VHfTaTe6 (space group R3)
functional: v2-sregTM
net magnetic moment: 0.22 μB/atom

ZrCo2Al (space group Pm-3m)
functional: MACE-MPA-0 (machine-learned potential)
formation energy: -0.42 eV/atom

ordered Ga0.5In0.5P (space group P3m1)
functional: DFT-PBEsol
lowest optical phonon at the zone centre (negative if imaginary): 44.11 cm⁻¹

Ba2O2Se2Zr (space group I4/mmm)
functional: DFT-HSE06
bulk modulus: 67 GPa

AgAu2In2Sn (space group R3m), (0001) plane strained biaxially by -2.4%
functional: DFT-r2SCAN
lattice constant a: 4.494 Å
lattice constant c: 23.33 Å
density: 10.38 g/cm³
mean distance to the nearest neighbour: 2.774 Å
shortest distance from Sn to its first shell of neighbours: 2.800 Å
longest distance from Sn to its first shell of neighbours: 3.379 Å

AgCu2Ga (space group P4/mmm)
functional: DFT-PBEsol
bulk modulus: 134 GPa

Au2CoInPd (space group P3m1)
functional: DFT (LDA)
density of states within about 0.4 eV of the Fermi level: 1.026 states/eV per atom
largest spin moment on one atom: 1.688 μB

B2Co3Zn2 (space group Cmmm), cell parameters taken from Co3Al2B2
functional: DFT-r2SCAN
density of states within about 0.2 eV of the Fermi level: 0.362 states/eV per atom
spin polarisation near the Fermi level: -15.17 %
largest spin moment on one atom: 1.660 μB